Calculated properties

* monoclinic Ca2CeThN4 [P2/m]: r2SCAN principal EFG component Vzz at the Ce site 12.4 ×10²¹ V/m², quadrupole asymmetry parameter for cerium 0.10, principal EFG component Vzz at the Th site 32.4 ×10²¹ V/m², quadrupole asymmetry parameter for thorium 0.16, magnitude of the Th quadrupole coupling constant 2436 MHz, Th NQR frequency ν_NQR (highest line) 727 MHz
* monoclinic LaPTe [P21/m]: r²SCAN+rVV10 principal EFG component Vzz at the Te site 8.21 ×10²¹ V/m², quadrupole asymmetry parameter for tellurium 0.34
* rhombohedral CoPt2Cu [R-3m]: r2SCAN principal EFG component Vzz at the Co site 2.52 ×10²¹ V/m², quadrupole asymmetry parameter for cobalt 0.00, magnitude of the Co quadrupole coupling constant 25.6 MHz, Co NQR frequency ν_NQR (highest line) 5.49 MHz, principal EFG component Vzz at the Cu site -2.16 ×10²¹ V/m², quadrupole asymmetry parameter for copper 0.00
* monoclinic Ag2CuRhF6 [P21/c]: r2SCAN principal EFG component Vzz at the Rh site -0.90 ×10²¹ V/m², quadrupole asymmetry parameter for rhodium 0.49